Task: estimate the one-shot HSE06 on r²SCAN+rVV10 orbitals and geometries result for a free-standing (001) film of 6 cation layers cut from polar orthorhombic (Pca21) HfO2 (polar axis c, at +3% biaxial strain, with 1 × (OH⁻ added on the positive face and H⁺ added on the negative face) per 28 Å² cell) (remark: not checked against measurements; sensitive to the arrangement of H; the k-mesh can miss a band edge).
Answer: ionization potential E_vac − E_VBM at the positively polarized surface 7.60 eV, ionization potential (IP) of the negative polar face 7.06 eV, electron affinity χ of the positively poled surface 2.46 eV, electron affinity E_vac − EC on the side with negative bound polarization charge 1.93 eV and calculated band gap Eg (counting any surface states) 5.13 eV